Computed values

## carbon in place of silicon close to where SiO2 meets the polar surfaces of the 4H polytype of SiC, interface 1, 4H-SiC (0001) (Si face)/amorphous SiO2, d = 2.1 Å into the SiO2, site bonded to 4 O atoms
TASK results
remark: one site in one model; one charge is only metastable; includes a wider rearrangement of the stack; the same calculation in HSE06 missed its lab check
Fermi level above the 4H-SiC VBM at which charge states +1 and 0 have equal formation energy: -1.87 eV